1. the Σ29 (520)[001] symmetric tilt grain boundary in CsCl-type RhAl: LAK + Landauer transport (remark: the same calculation in r2SCAN missed its lab check on pure metals' clean boundaries) specific resistance (resistance × area) 4.76 fΩ m², mean reflection coefficient for electrons 67.2 %, area-normalized Landauer conductance 0.1411 ×10¹⁵ S/m²
2. Σ41 (540)[001] symmetric tilt grain boundary in fcc Al: PBEsol + Landauer transport (remark: the same calculation in r2SCAN missed its lab check) specific resistance (resistance × area) 0.255 fΩ m², mean reflection coefficient for electrons 27.1 %, area-normalized Landauer conductance 1.063 ×10¹⁵ S/m²